Simulation summary

r2SCAN+rVV10 run on Fm-3m Au(111) on P63/mmc LiNbO2(0001) (remark: this method failed a lab check: work of separation) finished: interfacial work of separation = 1.15 J/m2
r2SCAN+rVV10 run on ZrRh3(111)/LaSb(100) interface finished: interfacial work of separation = 2.54 J/m2, minimum interfacial distance = 2.58 angstrom, Φ(ZrRh3) − Φ(LaSb) = 0.678 eV
r2SCAN meta-GGA run on Y3Pt deposited on Al2O3 (remark: a learned potential made the glass) finished: metal work function after separation from the dielectric = 2.95 eV
r2SCAN+rVV10 with HSE06 band edges run on P63mc GaN(10-10) on I41/amd TbVO4(110) (remark: 4f levels left out) finished: VBO (GaN relative to TbVO4) = 1.41 eV, CBO (GaN relative to TbVO4) = 0.158 eV
r2SCAN+rVV10 with HSE06 band edges run on I4/mmm Sr2TiO4(001) on P4/nmm SnO(001) finished: VBO (Sr2TiO4 relative to SnO) = -0.577 eV, CBO (Sr2TiO4 relative to SnO) = 2.72 eV
r2SCAN+rVV10 run on 1L-PbI2/TiS2 interface finished: W_ad (unrelaxed) = 0.198 J/m2, equilibrium interlayer distance d_eq = 3.44 angstrom, WF of the contact = 6.01 eV, shift of the vacuum level caused by the 2D overlayer = -0.199 eV
r2SCAN+rVV10 with HSE06 band edges run on P63/mmc WSe2(0001) on P-3m1 Ba5Nb4O15(0001) finished: VBO (WSe2 relative to Ba5Nb4O15) = 1.19 eV, CBO (WSe2 relative to Ba5Nb4O15) = -1.50 eV
r2SCAN meta-GGA run on Au on BP(001) finished: interfacial energy γ = 0.860 J/m2
r2SCAN+rVV10 with HSE06 band edges run on Fm-3m RbCl(100) on P63/mmc MoTe2(0001) finished: VBO (RbCl relative to MoTe2) = -2.15 eV, CBO (RbCl relative to MoTe2) = 2.94 eV
r2SCAN meta-GGA run on CaLa deposited on HfO2 (remark: a learned potential made the glass) finished: metal work function after separation from the dielectric = 2.80 eV
r2SCAN meta-GGA run on TiInCuTe3 (P21/m, no. 11) finished: formation enthalpy = -0.50 eV atom⁻¹
r2SCAN+rVV10 run on Fm-3m Pt(100) on Fm-3m Co2FeAl(110), fit 3 finished: interfacial work of separation = 5.29 J/m2, minimum interfacial distance = 2.46 angstrom, Φ(Pt) − Φ(Co2FeAl) = 0.991 eV